Computed values

Q: What does LAK give for SrZn2SnGe (strontium zinc tin germanide) (I4mm)?
A: The volume is 23.6 Å³ per atom.

Task: estimate the DFT (PBEsol) result for NiAs-type BiRh (P6_3/mmc).
Answer: lowest optical phonon at the zone centre (negative if imaginary) 101.4 cm⁻¹